compound & symmetry & system & method & remark & result \\
\hline
Cd$_{2}$SSe(11$\bar{2}$0) surface & P3m1, no. 156 & 8.4 Å film & PBE+D3(BJ) & - & ionization potential 5.9 eV \\
As$_{2}$Se$_{3}$ & - & atomically thin sheet & PBE+D3(BJ) & - & electron affinity 3.4 eV \\
BAlSb2 & R3m & - & DFT-LDA & - & heat of formation 0.3 eV per atom \\
WMoTe$_{4}$ & P2$_{1}$/m, no. 11 & $\mathrm{H_{i}}^{0}$, 24-atom cell, from the pure elements & PET-OMAD-S (machine-learned potential) & doubtful: it includes the strain energy of another functional's geometry & formation enthalpy 0.3 eV \\
Ti$_{2}$GeSi$_{3}$(100) surface & C2, no. 5 & 4.2 Å film & GGA-PBEsol & - & ⟨d$_{NN}$⟩ 2.468 Å; z$_{max}$ − z$_{min}$ of the slab's atomic positions 2.458 Å; minimum nearest-neighbour distance 2.411 Å \\
CdMnSeTe & R3m & - & PET-OMat-S (machine-learned potential) & not the ground state & bulk elastic modulus 40 GPa \\
TaWS$_{2}$Te$_{2}$ & Cm, no. 8 & atomically thin sheet, 1 layer & r²SCAN+D3(BJ) & - & DOS near E$_{F}$ (about ±0.2 eV) 0.544 states/eV per atom \\
D019 WIr3 & P63/mmc & Ta substituting for W, 1 in 6 & GGA-PBEsol & - & DOS near E$_{F}$ (about ±0.4 eV) 0.517 states/eV per atom \\
Cs$_{3}$Rb$_{3}$Au$_{2}$Ge$_{8}$ & Pmm2, no. 25 & - & MACE-MPA-0 (machine-learned potential) & - & heat of formation -0.3 eV per atom \\
cristobalite-type GeO$_{2}$(001) surface & P4$_{1}$2$_{1}$2, no. 92 & 7.2 Å film & r²SCAN & - & ionization potential 8.3 eV \\
CsKH$_{2}$F$_{4}$ & I422, no. 97 & - & SevenNet-0 (machine-learned potential) & doubtful: the cell and its end members may not have kept one structure & energy of mixing ΔE$_{mix}$ (reference states: KHF$_{2}$ and CsHF$_{2}$, both in space group I4/mcm) 23.04 meV atom⁻¹ \\
Al2SeS & - & neutral Al vacancy (next to 1 Al and 3 Se) in a sheet, 36-atom cell & GGA-PBEsol & doubtful & work function Φ 5.7 eV \\